First-principles data

At the PET-OMAD-S (machine-learned potential) level, Ir₃STe (#146) shows an energy of mixing from Ir3Te2 and Ir3S2 in the R32 structure of 27.32 meV/atom.